Simulation summary

Q: What does r2SCAN give for rhombohedral Al4Ir2Rh in R-3m, No. 166?
A: The first-neighbor distance r(Ir–Al) is 2.50 Å and the first-neighbor distance r(Rh–Al) is 2.62 Å.

Task: estimate the r2SCAN+U result for orthorhombic SnCr2TeO8 in Cmmm, No. 65.
Answer: principal component of the electric field gradient at the tellurium site -5.65 ×10²¹ V/m² and Te-site field-gradient asymmetry parameter 0.36

Q: What does r2SCAN give for K2PtO3 in P63/mcm?
A: The calculated band-gap energy is 2.3 eV.

Task: estimate the r2SCAN+U result for Mg3MnO2(BO3)2 in C2/m.
Answer: B_0 156 GPa

Q: What does r2SCAN give for tetragonal Cr4MoW3 in P4/mmm, No. 123?
A: The unscreened plasma energy of the conduction electrons is 5.36 eV, the lowest unscreened intraband plasma energy over electric-field directions is 5.16 eV, the lowest plasmon energy is 12.10 eV, the solar energy absorption of an opaque layer is 37 %, the T_lum (film thickness 10 nm) is 12 % and the width of the hyperbolic frequency range is 0.00 eV.

Task: estimate the r2SCAN result for SrVRuAs2 in I-4m2 (remark: With all its spins parallel, the crystal lies 24 meV per spin above this order in r2SCAN, which is far more than in the model. So its spins don't follow the model, and none of these values can be relied on).
Answer: site-averaged V spin moment (incl. induced contributions) 1.15 μB

Q: What does r2SCAN give for trigonal Ir2NiSc3 in P-3m1, No. 164?
A: The volume dependence of the magnetic moment, ∂ln m/∂ln V is 4.90 and the bulk modulus is 154 GPa.

Task: estimate the r2SCAN+rVV10 result for monoclinic C24H14 in P21/c, No. 14.
Answer: energy separation between the two highest valence bands 0.00 eV

Task: estimate the r2SCAN result for tetragonal VTa2Si2 in P4/mbm, No. 127.
Answer: B_0 212 GPa

Q: What does r2SCAN+rVV10 give for monoclinic C3H9Al3NO14P3 in Cc, No. 9?
A: The E above hull is 67 meV per atom, the E_coh per atom is 5.15 eV/atom and the theoretical density is 2.22 g cm⁻³.

Task: estimate the r2SCAN result for Ag5Zn in P4/mmm.
Answer: silver 4d density of states at the Fermi energy per eV per silver atom 0.037 and zinc 3d density of states at the Fermi energy per eV per zinc atom 0.005

Task: estimate the r2SCAN result for tetragonal Bi2Sc4N in I4/mmm, No. 139.
Answer: principal component of the electric field gradient at the bismuth site -4.42 ×10²¹ V/m², Bi-site field-gradient asymmetry parameter 0.00, unsigned quadrupole coupling constant (QCC) of Bi 45.1 MHz, highest pure quadrupole resonance frequency of bismuth 7.52 MHz, principal component of the electric field gradient at the nitrogen site 1.46 ×10²¹ V/m² and N-site field-gradient asymmetry parameter 0.00

Task: estimate the r2SCAN+rVV10 result for hexagonal HgKSb in P63/mmc, No. 194.
Answer: reflectivity at 450 nm 45 %, reflectivity at 550 nm 44 %, reflectivity at 633 nm 34 % and reflectivity at 650 nm 33 %

Q: What does r2SCAN give for rhombohedral IrBa3KO6 in R-3c, No. 167?
A: The linear pressure coefficient of E_g is -16.0 meV/GPa, the calculated dE_g/d ln V is 1.27 eV, the calculated slope of the minimum direct gap vs. ln(V/V_0) is 1.16 eV, the volume dependence of the magnetic moment, ∂ln m/∂ln V is 0.14 and the bulk modulus is 79.7 GPa.

Q: What does r2SCAN+rVV10 give for CsNa2InBr6 in R3?
A: The mean Cs Bader volume is 40.1 Å³, the mean Na Bader volume is 9.8 Å³, the mean In Bader volume is 15.7 Å³ and the mean Br Bader volume is 41.4 Å³.

Q: What does r2SCAN give for trigonal GeSiO4 in P3121, No. 152?
A: The principal component of the electric field gradient at the germanium site is 2.20 ×10²¹ V/m², the Ge-site field-gradient asymmetry parameter is 0.54, the unsigned quadrupole coupling constant (QCC) of Ge is 10.4 MHz, the highest pure quadrupole resonance frequency of germanium is 1.69 MHz, the principal component of the electric field gradient at the silicon site is 0.46 ×10²¹ V/m² and the Si-site field-gradient asymmetry parameter is 0.94.